Crystal; Space group; Functional; Calculated energy gap [eV]
rhombohedral Sc2Se2Te; #166; rVV10; 0.98